DFT-PBE predicts that Mo4Cr4CN7 (space group P3m1, #156) (+0.8% biaxial strain in the (0001) plane) (remark: doubtful) has a lattice constant a of 2.806 Å, a lattice constant c of 21.70 Å, a density of 7.875 g/cm³, a mean distance to the nearest neighbour of 2.087 Å, a shortest distance from Cr to its first shell of neighbours of 2.043 Å and a longest distance from Cr to its first shell of neighbours of 2.072 Å.
DFT-r2SCAN predicts that ordered PbSe0.5Te0.5 (space group Pm, #6) has a lattice constant a of 7.787 Å, a lattice constant b of 4.494 Å, a lattice constant c of 11.08 Å, a density of 7.976 g/cm³, a mean distance to the nearest neighbour of 3.095 Å and a β of the conventional cell of 90.04 °.
DFT-PBE predicts that α-trigermanium tetranitride (+1% uniaxial strain along [0001]) has a lattice constant a of 8.278 Å, a lattice constant c of 6.060 Å, a density of 5.059 g/cm³, a mean distance to the nearest neighbour of 1.853 Å, a shortest distance from Ge to its first shell of neighbours of 1.848 Å and a longest distance from Ge to its first shell of neighbours of 1.873 Å. When unstrained Ge3N4 (α, P31c) is measured, a = 8.202, c = 5.941 Å and the density is 5.25 g/cm³.
DFT-PBEsol gives ScAg2 (space group I4/mmm, #139) a lattice constant a of 3.503 Å, a lattice constant c of 8.805 Å, a density of 8.014 g/cm³ and a mean distance to the nearest neighbour of 2.878 Å. Experiment gives ScAg2 (I4/mmm) a = 3.519, c = 8.992 Å (MoSi2 type).